DFT results

[r2SCAN meta-GGA] nickel antimonide Ni₃Sb [Pmmn]: density ρ = 9.87 g cm⁻³, energy above the convex hull of competing phases = 27 meV/atom, E_coh per atom = 4.23 eV per atom, total density of states (TDOS) at EF = 0.70 per eV per atom
[r2SCAN+rVV10] magnesium zinc telluride MgZnTe₂ [P-4m2]: density ρ = 4.66 g cm⁻³, energy above the convex hull of competing phases = 21 meV/atom, E_coh per atom = 2.89 eV per atom
[rev-vdW-DF2] scandium zirconium telluride Sc₂ZrTe₄ [C2/m]: density ρ = 5.87 g cm⁻³, energy above the convex hull of competing phases = 27 meV/atom, total density of states (TDOS) at EF = 0.31 per eV per atom
[r2SCAN meta-GGA] strontium bismuth oxide Sr₆BiO₈ [Fm-3m]: density ρ = 5.33 g cm⁻³, energy above the convex hull of competing phases = 34 meV/atom, E_coh per atom = 5.01 eV per atom, total density of states (TDOS) at EF = 0.20 per eV per atom
[r2SCAN meta-GGA] Tl2Pt2O7 [Fd-3m]: density ρ = 11.44 g cm⁻³, energy above the convex hull of competing phases = -155 meV/atom, E_coh per atom = 4.07 eV per atom
[r2SCAN+rVV10] mercury bismuth antimonide Hg₃Bi₄Sb₂ [C2/m]: density ρ = 10.11 g cm⁻³, energy above the convex hull of competing phases = 64 meV/atom, E_coh per atom = 1.94 eV per atom, total density of states (TDOS) at EF = 0.33 per eV per atom
[r2SCAN+rVV10] orpiment (As₂S₃): density ρ = 3.46 g cm⁻³, energy above the convex hull of competing phases = -27 meV/atom, E_coh per atom = 3.24 eV per atom [expt.: density 3.46 g/cm³ (monoclinic, 298 K); As2S3 (phase not stated): cohesive energy 3.32 eV per atom (heats of formation)]
[r2SCAN meta-GGA] GaRuO4 [P21/c]: density ρ = 6.29 g cm⁻³, energy above the convex hull of competing phases = 5 meV/atom, E_coh per atom = 4.88 eV per atom